First-principles data

DFT-HSE06 predicts that monoclinic Y₂S₃ in C2/m (at the lattice parameters of Sc₂S₃) has a nearest-neighbor distance averaged over all atoms of 2.604 angstrom and a ⟨d⟩ from the Y site to its 6 NNs of 2.626 angstrom.

DFT-r2SCAN gives monoclinic Sc₂S₂O₆ClF in Pm (at the lattice parameters of Sc₂Se₂O₆ClF) a nearest-neighbor distance averaged over all atoms of 1.722 angstrom and a ⟨d⟩ from the S site to its 3 NNs of 1.551 angstrom.

DFT-r2SCAN gives hcp Ni in P6₃/mmc ([11̄00]–[112̄0] shear strain: +3%) a nearest-neighbor distance averaged over all atoms of 2.411 angstrom, a minimum distance from Ni to its nearest neighbors of 2.411 angstrom and a largest Ni–ligand distance in the first coordination shell of 2.485 angstrom.

DFT-HSE06 gives monoclinic SnPb₄SeTe₄ in C2/m (+2% [001] uniaxial strain, lateral dimensions fixed) a nearest-neighbor distance averaged over all atoms of 3.170 angstrom, a minimum distance from Sn to its nearest neighbors of 3.195 angstrom and a largest Sn–ligand distance in the first coordination shell of 3.196 angstrom.

DFT-r2SCAN predicts that SrV2O6 in C2/m (+2.4% biaxial strain in the (010) plane, other dimensions held) has a nearest-neighbor distance averaged over all atoms of 1.798 angstrom and a largest Sr–ligand distance in the first coordination shell of 2.523 angstrom.

DFT-r2SCAN predicts that trigonal GaAl₃B₂P₆ in P3m1 (at the lattice parameters of GaAl₃B₂As₆) has a nearest-neighbor distance averaged over all atoms of 2.249 angstrom and a d_avg (P site to first-shell neighbours) of 2.340 angstrom.

DFT-r2SCAN gives orthorhombic MgTi₂O₅ in Cmcm (at the lattice parameters of MgHf₂O₅) a nearest-neighbor distance averaged over all atoms of 1.966 angstrom and a ⟨d⟩ from the Ti site to its 6 NNs of 2.063 angstrom.

DFT-r2SCAN gives rhombohedral SrAg₂Ga in R3̄m (+1.6% [11̄00] uniaxial strain, lateral dimensions fixed) a nearest-neighbor distance averaged over all atoms of 2.829 angstrom, a minimum distance from Ga to its nearest neighbors of 2.707 angstrom and a largest Ga–ligand distance in the first coordination shell of 2.744 angstrom.